Simulation summary

gas-phase silylation TS for NbBr5 + SiH2Cl2 → Nb(SiHCl2)Br4 + HBr, singlet-state reaction by ωB97X-D3(BJ) → bond-breaking Nb···Br distance 3.00 Å, Mayer bond index of the breaking Nb···Br bond 0.45, bond-breaking H···Si distance 2.01 Å, Mayer bond index of the breaking H···Si bond 0.11, Nb-Si distance (forming bond) 2.70 Å, Mayer bond order of the developing niobium–silicon bond 0.82